DFT results

PBEsol with a finer k-mesh on r2SCAN+rVV10 geometries gives a polar Pca2_1 Hf0.5Zr0.5O2(001) slab between the (110) faces of two molybdenum electrodes shorted together (8 cation planes thick, ordered alloy, bcc Mo strained to fit the film, abrupt single-domain model, polarization counted from cubic fluorite, with 1/2 O removed for each outermost cation at its top interface, at the top electrode) (remark: the same calculation in r2SCAN+rVV10 missed its lab check; includes any change in the interface's bonding) a change in electron Schottky barrier height on polarization reversal (P away from minus toward the electrode) of 0.45 eV.
PBEsol with a finer k-mesh on r2SCAN+rVV10 geometries predicts that a metal-ferroelectric-metal stack of (111)-oriented Pca2_1 ZrO2 and Cu(111) electrodes at zero bias (6 cation layers thick, fcc Cu strained to match the film, abrupt interfaces, single domain, polarization referenced to cubic fluorite) (remark: the same calculation in r2SCAN+rVV10 missed its lab check; the electrode is strained by up to 5.3%; includes any change in the interface's bonding) has a change in electron Schottky barrier height on polarization reversal (P away from minus toward the electrode) of 0.14 eV.
r2SCAN+rVV10 predicts that a shorted capacitor of polar (Pca21) Hf0.5Zr0.5O2 (001) between Ta(110) electrodes (8 cation planes thick, ordered alloy, bcc Ta strained to fit the film, abrupt single-domain model, polarization counted from cubic fluorite) (remark: this method missed its lab check; includes any change in the interface's bonding) has a change in electron Schottky barrier height on polarization reversal (P away from minus toward the electrode) of -0.37 eV, a thick-film-scaled ΔΦ_B for electrons (P away from electrode − P toward electrode) of -0.33 eV and a λ_eff of -0.027 Å.
RPBE on r2SCAN+rVV10 geometries predicts that a short-circuited ZrB2(0001)/Al0.67Sc0.33N(0001)/ZrB2(0001) capacitor with a wurtzite film and B-terminated electrodes (single-domain ordered alloy film of 8 cation planes, less abundant cation in zigzag chains, atomically sharp contacts to AlB2-type ZrB2 strained to the film) (remark: the same calculation in r2SCAN+rVV10 missed its lab check; includes any change in the interface's bonding) has a change in electron Schottky barrier height on polarization reversal (P away from minus toward the electrode) of -1.04 eV.
r2SCAN+rVV10 gives a short-circuited Al(111)/wurtzite Ga0.67Sc0.33N(0001)/Al(111) capacitor (8 cation planes thick, ordered alloy with zigzag chains of the rarer cation, fcc Al strained to fit the film, single domain) (remark: this method missed its lab check; an electrode reconstructed; an interface reacted; includes any change in the interface's bonding) a change in electron Schottky barrier height on polarization reversal (P away from minus toward the electrode) of -0.28 eV, a thick-film-scaled ΔΦ_B for electrons (P away from electrode − P toward electrode) of -0.27 eV and a λ_eff of -0.010 Å.
PBEsol with a finer k-mesh on r2SCAN+rVV10 geometries predicts that a polar tetragonal (P4mm) BaTiO3(001) slab between the (001) faces of two short-circuited iridium electrodes (16 cation planes thick, ending in TiO2 below and BaO above, fcc Ir strained to fit the film, abrupt single-domain model, at the bottom electrode) (remark: the same calculation in r2SCAN+rVV10 missed its lab check; carriers spilled into the film in r2SCAN+rVV10, so barriers and fields reflect a pinned band edge, not the interface; includes any change in the interface's bonding) has a change in electron Schottky barrier height on polarization reversal (P away from minus toward the electrode) of 0.51 eV.
spin-polarized r2SCAN+rVV10 on geometries relaxed without spin predicts that a tetragonal P4mm PbTiO3(001) slab between two Ni-terminated NiAl(001) contacts held at the same potential (monodomain ferroelectric of 17 cation planes with TiO2 terminations, CsCl-type NiAl epitaxially strained to it, atomically sharp interfaces) (remark: the same calculation in r2SCAN+rVV10 missed its lab check; carriers spilled into the film in r2SCAN+rVV10, so barriers and fields reflect a pinned band edge, not the interface; includes any change in the interface's bonding) has a change in electron Schottky barrier height on polarization reversal (P away from minus toward the electrode) of 1.13 eV.
TASK on r2SCAN+rVV10 geometries gives a shorted capacitor of wurtzite Al0.67Sc0.33N (0001) between SrO-ended SrMoO3(001) electrodes (8 cation planes thick, ordered alloy with zigzag chains of the rarer cation, cubic perovskite SrMoO3 strained to fit the film, abrupt single-domain model) (remark: the same calculation in r2SCAN+rVV10 missed its lab check; an electrode reconstructed; sensitive to spin; carriers spilled into the film in r2SCAN+rVV10, so barriers and fields reflect a pinned band edge, not the interface; includes any change in the interface's bonding) a change in electron Schottky barrier height on polarization reversal (P away from minus toward the electrode) of 3.19 eV.
LDA on r2SCAN+rVV10 geometries gives a ferroelectric Pca2_1 HfO2(111) film sandwiched between N-terminated WN(0001) electrodes under short-circuit conditions (6 cation layers thick, NiAs-type WN strained to match the film, abrupt interfaces, single domain, polarization referenced to cubic fluorite) (remark: the same calculation in r2SCAN+rVV10 missed its lab check; the electrode is strained by up to 5.0%; an electrode reconstructed; includes any change in the interface's bonding) a change in electron Schottky barrier height on polarization reversal (P away from minus toward the electrode) of -0.82 eV.
PBEsol on r2SCAN+rVV10 geometries predicts that a short-circuited thin-film capacitor of (001)-oriented P4mm PbTiO3 contacted by the VO2 planes of two SrVO3(001) electrodes (17 cation layers, PbO-terminated, cubic perovskite SrVO3 strained to match the film, abrupt interfaces, single domain) (remark: the same calculation in r2SCAN+rVV10 missed its lab check; carriers spilled into the film in r2SCAN+rVV10, so barriers and fields reflect a pinned band edge, not the interface; includes any change in the interface's bonding) has a change in electron Schottky barrier height on polarization reversal (P away from minus toward the electrode) of 0.97 eV.
r2SCAN+rVV10 predicts that a polar Pca2_1 Hf0.5Zr0.5O2(001) slab between the (110) faces of two tungsten electrodes shorted together (8 cation planes thick, ordered alloy, bcc W strained to fit the film, abrupt single-domain model, polarization counted from cubic fluorite, with 1/2 O added for each outermost cation at its top interface, at the bottom electrode) (remark: this method missed its lab check; includes any change in the interface's bonding) has a change in electron Schottky barrier height on polarization reversal (P away from minus toward the electrode) of -0.37 eV, a thick-film-scaled ΔΦ_B for electrons (P away from electrode − P toward electrode) of -0.36 eV and a λ_eff of -0.029 Å.
PBEsol on r2SCAN+rVV10 geometries predicts that a shorted capacitor of wurtzite Al0.67Sc0.33N (0001) between Nb(110) electrodes (8 cation planes thick, ordered alloy with zigzag chains of the rarer cation, bcc Nb strained to fit the film, abrupt single-domain model) (remark: the same calculation in r2SCAN+rVV10 missed its lab check; the electrode is strained by up to 5.1%; includes any change in the interface's bonding) has a change in electron Schottky barrier height on polarization reversal (P away from minus toward the electrode) of -0.08 eV.
PBEsol on r2SCAN+rVV10 geometries predicts that a shorted capacitor of polar (Pca21) HfO2 (001) between Ta(110) electrodes (8 cation planes thick, bcc Ta strained to fit the film, abrupt single-domain model, polarization counted from cubic fluorite) (remark: the same calculation in r2SCAN+rVV10 missed its lab check; includes any change in the interface's bonding) has a change in electron Schottky barrier height on polarization reversal (P away from minus toward the electrode) of -0.45 eV.
PBEsol with a finer k-mesh on r2SCAN+rVV10 geometries predicts that a shorted capacitor of polar (Pca21) ZrO2 (001) between N-ended VN(111) electrodes (8 cation planes thick, rock-salt VN strained to fit the film, abrupt single-domain model, polarization counted from cubic fluorite) (remark: the same calculation in r2SCAN+rVV10 missed its lab check; the electrode is strained by up to 5.0%; an electrode reconstructed; includes any change in the interface's bonding) has a change in electron Schottky barrier height on polarization reversal (P away from minus toward the electrode) of -0.46 eV.
TASK on r2SCAN+rVV10 geometries predicts that t-KNbO3(001) (space group P4mm) between TiN(001) electrodes in short circuit (17 cation planes thick, ending in NbO2, rock-salt TiN strained to fit the film, abrupt single-domain model) (remark: the same calculation in r2SCAN+rVV10 missed its lab check; the electrode is strained by up to 6.0%; sensitive to the k-mesh; carriers spilled into the film in r2SCAN+rVV10, so barriers and fields reflect a pinned band edge, not the interface; includes any change in the interface's bonding) has a change in electron Schottky barrier height on polarization reversal (P away from minus toward the electrode) of 0.04 eV.
LDA on r2SCAN+rVV10 geometries gives a shorted capacitor of tetragonal (P4mm) BaTiO3 (001) between Pt(001) electrodes (17 cation planes thick, ending in BaO, at -2% biaxial strain, fcc Pt strained to fit the film, abrupt single-domain model) (remark: the same calculation in r2SCAN+rVV10 missed its lab check; a band edge may be pinned at the Fermi level; includes any change in the interface's bonding) a change in electron Schottky barrier height on polarization reversal (P away from minus toward the electrode) of -0.39 eV.
PBEsol on r2SCAN+rVV10 geometries predicts that a short-circuited thin-film capacitor of (001)-oriented P4mm BaTiO3 contacted by the RuO2 planes of two SrRuO3(001) electrodes (17 cation planes thick, ending in BaO, cubic perovskite SrRuO3 strained to fit the film, abrupt single-domain model, with Pb in place of all the outermost cations at its top interface, at the top electrode) (remark: the same calculation in r2SCAN+rVV10 missed its lab check; sensitive to spin; a band edge may be pinned at the Fermi level; a band edge is near the Fermi level in r2SCAN+rVV10, so carriers may spill into the film; includes any change in the interface's bonding) has a change in electron Schottky barrier height on polarization reversal (P away from minus toward the electrode) of 0.53 eV.
r2SCAN+rVV10 predicts that t-BaTiO3(001) (space group P4mm) between TiN(001) electrodes in short circuit (16 cation planes thick, ending in TiO2 below and BaO above, rock-salt TiN strained to fit the film, abrupt single-domain model, at the top electrode) (remark: this method missed its lab check; the electrode is strained by up to 6.1%; carriers spilled into the film in r2SCAN+rVV10, so barriers and fields reflect a pinned band edge, not the interface; rough, as the potential in the film isn't linear; includes any change in the interface's bonding) has a change in electron Schottky barrier height on polarization reversal (P away from minus toward the electrode) of -0.28 eV, a thick-film-scaled ΔΦ_B for electrons (P away from electrode − P toward electrode) of -0.31 eV and a λ_eff of -0.040 Å.
RPBE on r2SCAN+rVV10 geometries gives a shorted capacitor of tetragonal (P4mm) KNbO3 (001) between V(001) electrodes (17 cation planes thick, ending in NbO2, bcc V strained to fit the film, abrupt single-domain model) (remark: the same calculation in r2SCAN+rVV10 missed its lab check; the electrode is strained by up to 5.8%; sensitive to spin; carriers spilled into the film in r2SCAN+rVV10, so barriers and fields reflect a pinned band edge, not the interface; includes any change in the interface's bonding) a change in electron Schottky barrier height on polarization reversal (P away from minus toward the electrode) of 0.70 eV.
PBEsol on r2SCAN+rVV10 geometries predicts that a shorted capacitor of tetragonal (P4mm) BaTiO3 (001) between Rh-ended RhAl(001) electrodes (17 cation planes thick, ending in TiO2, CsCl-type RhAl strained to fit the film, abrupt single-domain model) (remark: the same calculation in r2SCAN+rVV10 missed its lab check; the electrode is strained by up to 5.7%; carriers spilled into the film in r2SCAN+rVV10, so barriers and fields reflect a pinned band edge, not the interface; includes any change in the interface's bonding) has a change in electron Schottky barrier height on polarization reversal (P away from minus toward the electrode) of 0.44 eV.
PBEsol on r2SCAN+rVV10 geometries predicts that a polar o-phase (Pca21) HfO2(001) capacitor with VO2-terminated SrVO3(001) top and bottom electrodes shorted together (8 cation planes thick, cubic perovskite SrVO3 strained to fit the film, abrupt single-domain model, polarization counted from cubic fluorite) (remark: the same calculation in r2SCAN+rVV10 missed its lab check; the electrode is strained by up to 7.2%; an electrode reconstructed; sensitive to spin; includes any change in the interface's bonding) has a change in electron Schottky barrier height on polarization reversal (P away from minus toward the electrode) of -0.57 eV.
LDA on r2SCAN+rVV10 geometries gives a short-circuited Pt(111)/wurtzite Al0.67Sc0.33N(0001)/Pt(111) capacitor (8 cation planes thick, ordered alloy with zigzag chains of the rarer cation, at +1% biaxial strain, fcc Pt strained to fit the film, abrupt single-domain model) (remark: the same calculation in r2SCAN+rVV10 missed its lab check; includes any change in the interface's bonding) a change in electron Schottky barrier height on polarization reversal (P away from minus toward the electrode) of -0.17 eV.
RPBE on r2SCAN+rVV10 geometries predicts that a polar tetragonal (P4mm) KNbO3(001) slab between the (001) faces of two short-circuited gold electrodes (17 cation planes thick, ending in KO, fcc Au strained to fit the film, abrupt single-domain model) (remark: the same calculation in r2SCAN+rVV10 missed its lab check; a band edge is near the Fermi level in r2SCAN+rVV10, so carriers may spill into the film; includes any change in the interface's bonding) has a change in electron Schottky barrier height on polarization reversal (P away from minus toward the electrode) of 0.35 eV.
spin-polarized r2SCAN+rVV10 on geometries relaxed without spin gives a short-circuited Pt(111)/wurtzite Zn0.67Mg0.33O(0001)/Pt(111) capacitor (8 cation monolayers, chemically ordered with zigzag rows of the minor cation, single-domain state, abrupt contacts to fcc Pt strained onto the film) (remark: the same calculation in r2SCAN+rVV10 missed its lab check; includes any change in the interface's bonding) a change in electron Schottky barrier height on polarization reversal (P away from minus toward the electrode) of -0.58 eV.
LDA on r2SCAN+rVV10 geometries predicts that a shorted capacitor of wurtzite AlN (0001) between RuO2-ended SrRuO3(001) electrodes (8 cation planes thick, cubic perovskite SrRuO3 strained to fit the film, single domain) (remark: the same calculation in r2SCAN+rVV10 missed its lab check; an electrode reconstructed; an interface reacted; sensitive to spin; includes any change in the interface's bonding) has a change in electron Schottky barrier height on polarization reversal (P away from minus toward the electrode) of 0.77 eV.
r2SCAN+rVV10 gives a polar tetragonal (P4mm) PbTiO3(001) slab between the (001) faces of two short-circuited platinum electrodes (17 cation planes thick, ending in PbO, fcc Pt strained to fit the film, abrupt single-domain model, with La in place of all the outermost cations at its top interface, at the top electrode) (remark: this method missed its lab check; carriers spilled into the film in r2SCAN+rVV10, so barriers and fields reflect a pinned band edge, not the interface; a band edge is near the Fermi level in r2SCAN+rVV10, so carriers may spill into the film; includes any change in the interface's bonding) a change in electron Schottky barrier height on polarization reversal (P away from minus toward the electrode) of 2.22 eV, a thick-film-scaled ΔΦ_B for electrons (P away from electrode − P toward electrode) of 2.98 eV and a λ_eff of 0.144 Å.
r2SCAN+rVV10 predicts that a shorted thin-film capacitor of wurtzite-structured Al0.75Sc0.25N(0001) with Si-terminated NiSi2(111) as top and bottom electrodes (8 cation planes thick, ordered alloy with zigzag chains of the rarer cation, fluorite-type NiSi2 strained to fit the film, abrupt single-domain model) (remark: this method missed its lab check; includes any change in the interface's bonding) has a change in electron Schottky barrier height on polarization reversal (P away from minus toward the electrode) of 0.08 eV, a thick-film-scaled ΔΦ_B for electrons (P away from electrode − P toward electrode) of 0.08 eV and a λ_eff of 0.003 Å.
LDA on r2SCAN+rVV10 geometries gives a shorted capacitor of tetragonal (P4mm) BaTiO3 (001) between Cr(001) electrodes (17 cation planes thick, ending in TiO2, bcc Cr strained to fit the film, abrupt single-domain model) (remark: the same calculation in r2SCAN+rVV10 missed its lab check; sensitive to spin; carriers spilled into the film in r2SCAN+rVV10, so barriers and fields reflect a pinned band edge, not the interface; includes any change in the interface's bonding) a change in electron Schottky barrier height on polarization reversal (P away from minus toward the electrode) of 0.57 eV.
RPBE on r2SCAN+rVV10 geometries predicts that a polar tetragonal (P4mm) PbTiO3(001) slab between the (001) faces of two short-circuited vanadium electrodes (PbO-terminated film of 17 cation planes, bcc V electrodes coherently strained to the film, sharp interfaces, monodomain) (remark: the same calculation in r2SCAN+rVV10 missed its lab check; the electrode is strained by up to 7.9%; carriers spilled into the film in r2SCAN+rVV10, so barriers and fields reflect a pinned band edge, not the interface; includes any change in the interface's bonding) has a change in electron Schottky barrier height on polarization reversal (P away from minus toward the electrode) of -0.04 eV.
TASK on r2SCAN+rVV10 geometries gives a shorted capacitor of wurtzite Al0.67Sc0.33N (0001) between Al(111) electrodes (8 cation planes thick, ordered alloy with zigzag chains of the rarer cation, fcc Al strained to fit the film, abrupt single-domain model, with 1 N removed and 1 O added for each outermost cation at its top interface, at the bottom electrode) (remark: the same calculation in r2SCAN+rVV10 missed its lab check; an electrode reconstructed; carriers spilled into the film in r2SCAN+rVV10, so barriers and fields reflect a pinned band edge, not the interface; includes any change in the interface's bonding) a change in electron Schottky barrier height on polarization reversal (P away from minus toward the electrode) of -0.56 eV.
spin-polarized r2SCAN+rVV10 on geometries relaxed without spin gives a ferroelectric Pca2_1 Hf0.5Zr0.5O2(001) film sandwiched between V-terminated VN(111) electrodes under short-circuit conditions (single-domain ordered-alloy slab with 8 cation planes, rock-salt-structured VN strained to match it, abrupt contacts, P = 0 for cubic fluorite) (remark: the same calculation in r2SCAN+rVV10 missed its lab check; includes any change in the interface's bonding) a change in electron Schottky barrier height on polarization reversal (P away from minus toward the electrode) of -0.34 eV.
PBEsol on r2SCAN+rVV10 geometries gives a shorted capacitor of polar (Pca21) ZrO2 (001) between Hf-ended HfN(111) electrodes (8 cation planes thick, rock-salt HfN strained to fit the film, abrupt single-domain model, polarization counted from cubic fluorite) (remark: the same calculation in r2SCAN+rVV10 missed its lab check; a band edge is near the Fermi level in r2SCAN+rVV10, so carriers may spill into the film; includes any change in the interface's bonding) a change in electron Schottky barrier height on polarization reversal (P away from minus toward the electrode) of 0.59 eV.